DFT results

reaction Co(tmeda)(C2H5)Cl* + H* → Co(tmeda)Cl* + C2H6* on Al/Co-terminated CoAl(110), tmeda: tetramethylethylenediamine
functional: r2SCAN+rVV10//rev-vdW-DF2
remark: the same calculation in rev-vdW-DF2 missed its lab check; the energy of spin polarization is rev-vdW-DF2's; the program warned about an electronic state; the slab's lower magnetic state isn't used
activation barrier with respect to the separately adsorbed reactants: 1.20 eV

reaction of MoCl5 with HCOOH to form Mo(HCOO)Cl4 and HCl in the gas phase
functional: collision-limit rate theory on ωB97M-V//ωB97X-D3(BJ) (ωB97X-V for some structures)
remark: this method missed its lab check on rates; no saddle was found, and the real rate may be far lower
decadic logarithm of an upper limit on the probability that a collision results in reaction at 100 °C in the high-pressure limit: -0.1
decadic logarithm of an upper limit on the probability that a collision results in reaction at 200 °C in the high-pressure limit: -0.2
decadic logarithm of an upper limit on the probability that a collision results in reaction at 300 °C in the high-pressure limit: -0.3
decadic logarithm of an upper limit on the probability that a collision results in reaction at 400 °C in the high-pressure limit: -0.4